Simulation summary

According to DFT-PBE, a thin film exposing the (112̄0) face of AsPSiZn (≈8-Å-thick layer with the outermost As substituted by Bi, indices in the ordered crystal's lattice basis) has an ionization potential (IP) of 4.13 eV. According to DFT-PBE, a (112̄0) slab of ferroelectric LiO₃Ta [R3c, no. 161] (film thickness 5.2 Å) has an ionization potential (IP) of 6.31 eV. According to DFT-PBEsol, a (100) slab of Br₂F₂LiSb [Pmn2₁, no. 31] (film thickness 3.9 Å) has an ionization potential (IP) of 6.79 eV. According to PBE+D4, the (110) surface of Si2N2O [Cmc21] (18.8 Å film) has an ionization potential (IP) of 6.70 eV. According to DFT-PBEsol, the (11-20) surface of Ga2AlPSb2 [P3m1] (4.2 Å film) has an ionization potential (IP) of 5.21 eV. At the DFT-PBEsol level, a (112̄0) slab of As₂Ga₂In₃P₃ [R3m, no. 160] (film thickness 4.1 Å) shows an ionization potential (IP) of 5.35 eV. According to PBE+D3(BJ), a 2D form of AsClLuTl [R3m, no. 160] (2-layer slab) (remark: doubtful) has an ionization potential (IP) of 5.01 eV. According to DFT-PBE, a (110) slab of CaO₃Se [Pnma, no. 62] (film thickness 5.2 Å) has an ionization potential (IP) of 6.36 eV. At the vdW-DF-cx level, the (11-20) surface of InGaZnO4 [R3m] (8.2 Å film) shows an ionization potential (IP) of 6.11 eV. According to PBE+D3(BJ), a 2D form of ordered W₀.₅Mo₀.₅S₂ [Cm, no. 8] (number of layers: 1) has an ionization potential (IP) of 5.81 eV. At the SCAN level, a (001) slab of rock-salt BrLi (film thickness 8.1 Å) shows an ionization potential (IP) of 6.90 eV. According to DFT-PBEsol, a (100) slab of GeSc₂Te₄ [I4̄m2, no. 119] (film thickness 5.8 Å) has an ionization potential (IP) of 4.95 eV. At the DFT-r2SCAN level, a (010) slab of brookite O₂Ti (film thickness 9.2 Å) shows an ionization potential (IP) of 8.29 eV. In experiments on O2Ti (phase not stated), the ionisation energy is 7.3 eV. According to PBE+D3(BJ), a 2D form of ordered GaTe₀.₅Se₀.₅ [P3m1, no. 156] (3-layer slab) (remark: doubtful) has an ionization potential (IP) of 5.39 eV. At the DFT (LDA) level, the (001) surface of GeSiO4 [P-421m] (11.1 Å film) shows an ionization potential (IP) of 6.62 eV. According to HSE06@PBE, the (11-20) surface of Rb2PdC2 [P-3m1] (8.0 Å film) has an ionization potential (IP) of 3.56 eV. According to PBE+D3(BJ), a (010) slab of AsGa₃P₂ [Cm, no. 8] (film thickness 5.8 Å) has an ionization potential (IP) of 5.32 eV. At the DFT-PBEsol level, a (010) slab of Cd₂HgMgSe₄ [Cm, no. 8] (film thickness 8.6 Å) shows an ionization potential (IP) of 5.79 eV. At the PBE+D3(BJ) level, a 2D form of Sb₂Te₃ [R3̄m, no. 166] (3-layer slab) shows an ionization potential (IP) of 4.55 eV. According to DFT-PBEsol, a 2D form of Mo₃S₄SeTe [Cm, no. 8] (2-layer slab) (remark: doubtful) has an ionization potential (IP) of 4.78 eV. According to HSE03, a (112̄0) slab of ordered Sc₀.₅Ga₀.₅N [P3m1, no. 156] (film thickness 8.4 Å) has an ionization potential (IP) of 4.80 eV. At the r2SCAN+D3(BJ)-ATM level, a sheet of 2H-SnS2 [P-3m1] (1 layer) shows an ionization potential (IP) of 7.11 eV. When SnS2 (P-3m1) is measured, the ionisation energy is 6.44 eV (single crystal, 300 K, slight surface contamination, possible band bending, XPS). At the DFT-HSE06 level, a (112̄0) slab of Ge₂SeSnTe₂ [P3m1, no. 156] (film thickness 8.5 Å) shows an ionization potential (IP) of 5.09 eV. At the PBE+D3(BJ) level, a sheet of Li3AuH4O4 [Cm] (1 layer) (remark: doubtful) shows an ionization potential (IP) of 3.78 eV. At the PBE0@PBE level, a (101̄0) slab of wurtzite AlSb (film thickness 15.0 Å) shows an ionization potential (IP) of 5.49 eV. Experimentally, AlSb (F-43m) has an ionisation energy of 5.2 eV. At the PBE+D3(BJ) level, a (11-20) film of MgZnO2 (about 8 Å thick ({110} on the underlying cubic axes)) shows an ionization potential (IP) of 5.49 eV. At the DFT-r2SCAN level, a 2D form of ordered Hf₀.₅Zr₀.₅S₂ shows an ionization potential (IP) of 6.67 eV. At the DFT-HSE06 level, a sheet of WTe2 shows an ionization potential (IP) of 5.03 eV. According to DFT-HSE06, the (11-20) surface of GeSi2 [P3m1] (3.9 Å film, hydrogen-capped) has an ionization potential (IP) of 5.47 eV. At the DFT (LDA) level, a 2D form of Br₂NbSe₂ [P1̄, no. 2] (number of layers: 1) shows an ionization potential (IP) of 5.44 eV. At the DFT-r2SCAN level, a (112̄0) slab of Cd₃S₂Se [P3m1, no. 156] (film thickness 8.5 Å) shows an ionization potential (IP) of 6.18 eV. At the DFT-HSE06 level, a sheet of Sn3SSe5 [Cm] (4 layers) (remark: doubtful) shows an ionization potential (IP) of 6.39 eV.